First-principles data

Task: estimate the harmonic transition-state theory on rev-vdW-DF2 result for conversion of surface-bound cyclo[C(CH3)CH(O)CHCHCH] to cyclo[C(CH3)CH(O)CHCCH] by O adatoms, with OH* as co-product, on Ir(100) (remark: this method missed its lab check on barriers; the barrier may be too low, as DFT didn't follow the whole path).
Answer: log10 of the forward rate constant in s⁻¹ at 200 °C, per site at unit coverages 0.7, log10 of the forward rate constant in s⁻¹ at 300 °C, per site at unit coverages 2.8, log10 of the forward rate constant in s⁻¹ at 400 °C, per site at unit coverages 4.3 and log10 of the site-normalized backward rate constant in s⁻¹ at unit coverages, 300 °C 4.4